Computed values

HSE06 predicts that a slab model of the (001) surface of Nb2Cu (with a thickness of about 9 Å) has a density of states N(E) averaged over approximately E_F ± 0.2 eV of 0.762 states/eV per atom.
r²SCAN predicts that the (010) surface plane of orthorhombic MnNi5 (space group #65) (10.5 Å thick film) has a density of states N(E) averaged over approximately E_F ± 0.2 eV of 0.793 states/eV per atom, a spin polarization P close to the Fermi level of -74.47 % and a maximum local spin moment of 3.605 μ_B.
r2SCAN+rVV10+SOC predicts that the (10-10) surface plane of hexagonal LaPdGa (space group #189) (12.4 Å thick film) has a density of states N(E) averaged over approximately E_F ± 0.2 eV of 0.678 states/eV per atom.
HSE12 gives the (110) surface plane of orthorhombic Hf3CuC (space group #63) (12.6 Å thick film) a density of states N(E) averaged over approximately E_F ± 0.2 eV of 0.352 states/eV per atom.
PBEsol gives the (100) surface plane of monoclinic Ta4WC5 (space group #12) (4.5 Å thick film) (remark: doubtful) a density of states N(E) averaged over approximately E_F ± 0.2 eV of 0.488 states/eV per atom.
HISS gives the (100) surface plane of tetragonal CaCu2Al2 (space group #139) (6.2 Å thick film) (remark: doubtful) a density of states N(E) averaged over approximately E_F ± 0.2 eV of 0.397 states/eV per atom.
r²SCAN gives the (001) surface plane of monoclinic Pt4Ag (space group #12) (12.0 Å thick film) a density of states N(E) averaged over approximately E_F ± 0.2 eV of 1.371 states/eV per atom.
HSE06 predicts that the (001) surface plane of orthorhombic Rh4Ni (space group #71) (13.2 Å thick film) has a density of states N(E) averaged over approximately E_F ± 0.2 eV of 1.087 states/eV per atom.
LDA predicts that the (100) surface plane of tetragonal Ni8In (space group #139) (7.6 Å thick film) has a density of states N(E) averaged over approximately E_F ± 0.2 eV of 1.814 states/eV per atom, a spin polarization P close to the Fermi level of -77.15 % and a maximum local spin moment of 0.693 μ_B.
MS-PBEl predicts that tetragonal Mg2Pd (space group #140) (remark: doubtful) has a density of states N(E) averaged over approximately E_F ± 0.2 eV of 0.246 states/eV per atom.
r²SCAN predicts that the (010) surface plane of orthorhombic SrCuZn2Ga (space group #44) (8.5 Å thick film) has a density of states N(E) averaged over approximately E_F ± 0.2 eV of 0.633 states/eV per atom.
AM05 gives the (110) surface of NiAu4Zn3 (space group P4/mmm) (4.4 Å film) (remark: doubtful) a density of states N(E) averaged over approximately E_F ± 0.2 eV of 0.453 states/eV per atom.
MVS predicts that Sc5CN4 (space group I4/m) has a density of states N(E) averaged over approximately E_F ± 0.2 eV of 0.285 states/eV per atom.
LDA predicts that NaCl-type GaTe has a density of states N(E) averaged over approximately E_F ± 0.2 eV of 0.416 states/eV per atom and a Fermi velocity averaged over the Fermi surface of 11.00 10⁵ m/s.
PBEsol gives the (001) surface plane of triclinic Ag8Cu (space group #2) (12.2 Å thick film) a density of states N(E) averaged over approximately E_F ± 0.2 eV of 0.273 states/eV per atom.
PBEsol gives the (11-20) surface plane of rhombohedral Ir3Co4 (space group #160) (3.9 Å thick film) a density of states N(E) averaged over approximately E_F ± 0.2 eV of 1.490 states/eV per atom, a spin polarization P close to the Fermi level of -34.15 % and a maximum local spin moment of 1.926 μ_B.